Calculated properties

restructured a-Si3N4 with NH2 and NH, one impact of a neutral 25 eV He atom, along the normal, aimed 0.1 Å from the highest Si atom, closest distance of the line 0.60 Å to H 0.7 Å above the top and 0.66 Å to N at the top, with the slab at 0 K, depths taken from the host's highest atom, positive beneath, negative above by r²SCAN molecular dynamics (remark: one trajectory, not a mean; a learned potential made the glass) => kinetic energy (KE) of the substrate atoms at a simulation time of 0.4 fs 0.00 eV, kinetic energy (KE) of the substrate atoms at a simulation time of 2.2 fs 0.00 eV, kinetic energy (KE) of the substrate atoms at a simulation time of 4.1 fs 0.00 eV, kinetic energy (KE) of the substrate atoms at a simulation time of 6 fs 0.08 eV, kinetic energy (KE) of the substrate atoms at a simulation time of 8.2 fs 2.25 eV, kinetic energy (KE) of the substrate atoms at a simulation time of 8.8 fs 3.47 eV
partially F-substituted H–Si(111), one H per top Si atom before 5.2 H→F exchanges per nm², one impact of a neutral 25 eV Ar atom, normal incidence, aimed 0.1 Å from the highest Si atom, on a line passing 0.10 Å from an H 1.5 Å above the top and 0.10 Å from an Si at the top, slab at 0 K, depths below the host's highest atom, negative above it by r²SCAN molecular dynamics (remark: one trajectory, not a mean) => kinetic energy (KE) of the substrate atoms at a simulation time of 1.2 fs 0.00 eV, kinetic energy (KE) of the substrate atoms at a simulation time of 7.1 fs 0.00 eV, kinetic energy (KE) of the substrate atoms at a simulation time of 13 fs 0.04 eV, kinetic energy (KE) of the substrate atoms at a simulation time of 19 fs 0.49 eV, kinetic energy (KE) of the substrate atoms at a simulation time of 22.2 fs 2.46 eV, kinetic energy (KE) of the substrate atoms at a simulation time of 26.6 fs 9.54 eV
amorphous SiO2 with 2.1 OSiMe3 and 2.1 OH per nm², one impact of a neutral 50 eV Ar atom, incident along the normal, aimed at a point 0.1 Å from the highest Si atom, on a line that passes 1.55 Å from H 1.8 Å above the top and 1.67 Å from H 1.9 Å above the top, slab at 0 K, depths below the host's highest atom, negative above it by r²SCAN molecular dynamics (remark: the total energy wasn't well conserved; one trajectory, not a mean; a learned potential made the glass) => kinetic energy (KE) of the substrate atoms at a simulation time of 0.8 fs 0.00 eV, kinetic energy (KE) of the substrate atoms at a simulation time of 5 fs 0.00 eV, kinetic energy (KE) of the substrate atoms at a simulation time of 9.2 fs 0.03 eV, kinetic energy (KE) of the substrate atoms at a simulation time of 13.4 fs 0.45 eV, kinetic energy (KE) of the substrate atoms at a simulation time of 17.8 fs 1.95 eV, kinetic energy (KE) of the substrate atoms at a simulation time of 23.5 fs 14.35 eV
clean (110) surface of tungsten, one impact of a neutral 50 eV Ar atom, tilted 30° from normal incidence, impact parameter 0.55 Å relative to the outermost W and 0.63 Å relative to W 2.1 Å under the top, 0 K, depth referenced to the highest host atom (negative above) by r²SCAN molecular dynamics (remark: one trajectory, not a mean) => kinetic energy (KE) of the substrate atoms at a simulation time of 111.5 fs 6.49 eV, kinetic energy (KE) of the substrate atoms at a simulation time of 363.5 fs 4.80 eV